DFT results

We ran HSE06 on Cs2InSb (P21/m) (-1% uniaxial strain along [010]) and found that its longest distance from In to its first shell of neighbours is 2.917 Å and its mean transverse strain is 0.229 %.
When orthorhombic PbInZn₄Si₂As₈ (Amm2, orthorhombic) is calculated with r2SCAN, the longest distance from In to its first shell of neighbours is 2.638 Å.
When orthorhombic In₄NAs₃ (Pmm2, orthorhombic) (under biaxial strain of +1.5% in the (001) plane) is calculated with r2SCAN, the longest distance from In to its first shell of neighbours is 2.615 Å and the strain normal to the (001) plane is -1.838 %.
When orthorhombic ordered InTe₀.₅S₀.₅ (Ima2, orthorhombic) (under biaxial strain of +2.4% in the (001) plane) is calculated with r2SCAN, the longest distance from In to its first shell of neighbours is 4.297 Å and the strain normal to the (001) plane is -1.695 %.